Calculations on LaRu2Zn2C (lanthanum ruthenium zinc carbide) (P4/mmm) with SOGGA yield a density of electronic states g(E) within roughly 0.4 eV on either side of the Fermi level of 0.496 states/eV per atom.

Calculations on a (10-10)-oriented intermetallic Mg3IrCu2 surface (P-3m1) (3.8 Å thick film) with r2SCAN+SOC yield a work function of 3.09 eV.

With vdW-DF2, we obtain for Al7 As3 P4 (R3) a harmonic mean of the directional hole effective masses of 0.292 mₑ.

With r²SCAN, we obtain for a (11-20)-oriented ordered Sr0.5Ca0.5Si2 surface (P-3m1) (5.9 Å thick film) a surface energy σ of 0.79 J/m^2.

With PBEsol, we obtain for a neutral missing uranium atom in beta-UCdO4 (24-atom supercell) (remark: doubtful: the moment doesn't fit the electron count, so bands are partly filled on this k-mesh) a M_tot per cell of 2.486 Bohr magnetons and a maximum local spin moment of 0.811 Bohr magnetons.

With PBEsol, we obtain for the (010) surface of W2NiB2 (tungsten nickel boride) (Immm) (4.5 Å thick film) (remark: doubtful) a density of electronic states g(E) within roughly 0.2 eV on either side of the Fermi level of 0.190 states/eV per atom.

With HSE06, we obtain for a substitutional phosphorus impurity at the oxygen site (next to 2 Sc and 2 Y) in YSc2O4 (yttrium scandium oxide) (Cmcm) (1 out of 24) a density of electronic states g(E) within roughly 0.4 eV on either side of the Fermi level of 0.113 states/eV per atom.

Calculations on the (001) surface of WTiO4 (tungsten titanium oxide) (P21) (10.1 Å thick film) with HSE06 yield a calculated lowest direct bandgap of 0.909 eV.

Calculations on ordered Ta0.5Nb0.5Sn2 (I422) with PBEsol+DMFT yield a largest lasting magnetic moment of any d shell in the paramagnetic regime of 0.155 Bohr magnetons, a max. instantaneous d moment of 1.730 Bohr magnetons and a mass enhancement m*/m of 1.049.

With HISS, we obtain for MnRe5Cd2Ge4 (manganese rhenium cadmium germanide) (Cmmm) (remark: not the ground state) a magnetic moment of 0.28 μB per atom.

Calculations on a substitutional hafnium impurity at the titanium site in TiVMo2O6 (titanium vanadium molybdenum oxide) (R3) (1 out of 4) with r2SCAN+rVV10 (remark: doubtful: the cells may differ in a second way, such as a distortion that only some of them made, so their differences needn't come from the stated change) yield a substitution energy E_sub of -0.68 eV.

With PET-OMat-S (machine-learned potential), we obtain for the (001) surface of RbHgBr3 (C2/m) (10.2 Å film) a surface energy σ of 0.04 J/m^2.

Calculations on a substitutional titanium impurity at the calcium site in intermetallic CaPd6Bi (P4/mmm) (1 out of 4) with optB88-vdW yield a density of electronic states g(E) within roughly 0.4 eV on either side of the Fermi level of 0.485 states/eV per atom.

With r²SCAN, we obtain for the (010) surface of Fe2Pt3Al (Cmmm) (17.5 Å film) a magnetic moment of 1.17 μB per atom.

With PBEsol, we obtain for ordered Hf0.5Zr0.5N (P-6m2) an incompressibility of 271 GPa.

With r²SCAN, we obtain for intermetallic Zr2Co2Al (Immm) a lattice parameter a of 4.028 Å, a cell length b of 5.231 Å, a length of lattice vector c of 7.518 Å, a volumetric mass density of 6.863 g cm⁻³, a mean distance to the closest neighbouring atom of 2.513 Å and a shortest interatomic contact of 2.421 Å.

With WC+SOC, we obtain for the (100) surface of HfSbTe (Immm) (9.6 Å film) a density of electronic states g(E) within roughly 0.2 eV on either side of the Fermi level of 0.291 states/eV per atom.

Calculations on Sr3Zr2PbO9 (strontium zirconium lead oxide) (P-3m1) with PBEsol yield a cell volume per atom of 14.4 A^3/atom.

With HSEsol, we obtain for a (100)-oriented ordered Si0.5Ge0.5 surface (Fmmm) (H-terminated 13.7 Å slab) a calculated lowest direct bandgap of 1.407 eV.

With r²SCAN, we obtain for LaPd2GeSb (Cmme) a lattice parameter a of 6.362 Å, a cell length b of 6.370 Å and a length of lattice vector c of 10.41 Å.

Calculations on intermetallic WAu5ZnPd (Fmm2) with PBEsol yield a cell volume per atom of 16.1 A^3/atom.

Calculations on a substitutional zinc impurity at the aluminum site in Al2 Cu2 S3 Se1 (C2) (1 out of 8) with vdW-DF-cx yield a calculated largest energy gap near the Fermi level of 1.873 eV and a calculated E_LUMO − E_HOMO of 0.000 eV.

Calculations on the (110) surface of Mg2NiCu (Fm-3m) (8.7 Å film) with HSE06 (remark: doubtful: it includes the strain energy of another functional's geometry) yield a surface energy σ of 1.08 J/m^2.

Calculations on MnFe3Ni8 (Fmmm) with r²SCAN yield a calculated band gap E_g of 0.00 eV.

With HSE06, we obtain for a substitutional tin impurity at the lead site (next to 2 Se and 4 Te) in Cd3 Pb4 Se1 Te6 (C2/m) (with 12.5% tin) a calculated largest energy gap near the Fermi level of 0.307 eV and a calculated E_LUMO − E_HOMO of 0.307 eV.

Calculations on O1 Se4 Te1 (C2) with EV93 yield a conduction-band effective mass of 0.58 mₑ.

Calculations on a (100)-oriented intermetallic V7Mo2 surface (C2/m) (9.0 Å thick film) with HISS yield a calculated band gap E_g of 0.00 eV.

With r²SCAN, we obtain for ordered Sc0.2In0.8N (I4/m) a conduction-band effective mass of 0.15 mₑ.

In experiments on PtS (P42/mmc), the optical gap is 0.8 eV (300 K, direct). With GLLB-SC, we obtain for PtS (platinum sulfide) (P42/mmc) a calculated largest energy gap near the Fermi level of 1.286 eV and a calculated E_LUMO − E_HOMO of 1.286 eV.

Calculations on intermetallic V10Co (C2/m) with MEAM (force field) yield a min. optical phonon freq. at Γ (imag. as negative) of 127.3 1/cm.

With HSE06, we obtain for BaSn2Ge2 (barium tin germanide) (I4/mmm) a density of electronic states g(E) within roughly 0.4 eV on either side of the Fermi level of 0.323 states/eV per atom.

With PBEsol, we obtain for the (11-20) surface of Pt2Ag (P-3m1) (12.4 Å film) a surface energy σ of 1.96 J/m^2.